DFT results

Crystal & Method & Remark & Log10 of the forward rate constant in s⁻¹ (200 °C) & Log10 of the forward rate constant in s⁻¹ (300 °C) & Log10 of the forward rate constant in s⁻¹ (400 °C) & Log10 of the backward rate constant in s⁻¹ (300 °C, per site at unit coverages) & Log10 of the reaction probability per collision from the gas (300 °C) \\
\hline
decomposition of surface-bound BHF2 to surface-bound BHF and fluorine adatom on W(110) & harmonic transition-state theory on rev-vdW-DF2 & this method missed its lab check on barriers & 10.1 & 10.7 & 11.0 & 7.0 & 0.0 \\